Computed values

Formula & Symmetry & Functional & Result \\
\hline
tetragonal Zn$_2$SnSe$_4$ & I$\bar{4}$2m & r2SCAN and r2SCAN+rVV10 & high-frequency relative permittivity 7.13; lattice contribution to the static dielectric constant 2.84; refractive index (RI) 2.67; linear birefringence 0.040; optical reflectivity at photon energies below E$_g$ 0.207; α$_e$ 28.3 Å³ per formula unit \\
dolomite-type SrSn(BO$_3$)$_2$ & - & HSE06 hybrid DFT & high-frequency relative permittivity 2.92; refractive index (RI) 1.71; linear birefringence 0.113; optical reflectivity at photon energies below E$_g$ 0.069; α$_e$ 11.1 Å³ per formula unit \\